First-principles data

Crystal & Theory & Remark & Work of separation per unit area [J/m2] \\
\hline
Pm-3m ScPt3(111) on Fm-3m HfO2(111) & r2SCAN+rVV10 & this method failed a lab check: work of separation & 1.35 \\